Simulation summary

[MS-B86bl] Mo₃Cd in Pm-3n: V/N = 16.2 Å^3/atom